First-principles data

* 2H-phase WSe2 (P63/mmc) with 4.17% V-for-W substitution (dopant concentration 6.7×10²⁰ cm⁻³), periodically doped bulk layered solid, neutral dopants, cell held at the pristine r2SCAN+rVV10 size and shape, no spin-orbit interaction: r2SCAN on r2SCAN+rVV10 geometries (remark: not checked against measurements) undoped-host energy of the conduction valley 0.25 of the way from K toward H, measured from the CBM 0.255 eV, shift on doping of the conduction valley located 0.25 of the way from K to H relative to the conduction band minimum -0.031 eV, energy of the K valence-band valley below the valence-band maximum in the undoped host 0.225 eV, change on doping in the depth of the valence valley at K below the valence band edge -0.043 eV
* 2H-WS2 (P63/mmc) containing 2.3×10²¹ cm⁻³ substitutional Se_S defects (6.25% of S sites), periodically doped bulk layered solid, neutral dopants, cell held at the pristine r2SCAN+rVV10 size and shape, no spin-orbit interaction: r2SCAN on r2SCAN+rVV10 geometries (remark: not checked against measurements) undoped-host energy of the conduction valley 0.25 of the way from K toward H, measured from the CBM 0.168 eV, shift on doping of the conduction valley located 0.25 of the way from K to H relative to the conduction band minimum 0.065 eV